When Sr3PtP4 (space group Immm) is calculated with r2SCAN, the Sr-4d N(EF) per eV per Sr atom is 0.12, the Pt-5d N(EF) per eV per Pt atom is 0.22 and the P-3p N(EF) per eV per P atom is 0.16. We ran r2SCAN on InZr4PN2 (space group P-6m2) and found that its Zr-4d N(EF) per eV per Zr atom is 0.45, its In-5s N(EF) per eV per In atom is 0.024, its In-5p N(EF) per eV per In atom is 0.18, its P-3p N(EF) per eV per P atom is 0.074 and its N-2p N(EF) per eV per N atom is 0.053. We ran r2SCAN on PtPd5Sr4P6 (space group Immm) and found that its Sr-4d N(EF) per eV per Sr atom is 0.17, its Pd-4d N(EF) per eV per Pd atom is 0.29, its Pt-5d N(EF) per eV per Pt atom is 0.66 and its P-3p N(EF) per eV per P atom is 0.29. When ZrMn2LiSe6 (space group P-3m1) is calculated with r2SCAN+rVV10, the Mn-3d N(EF) per eV per Mn atom is 0.28, the Zr-4d N(EF) per eV per Zr atom is 0.076 and the Se-4p N(EF) per eV per Se atom is 0.23.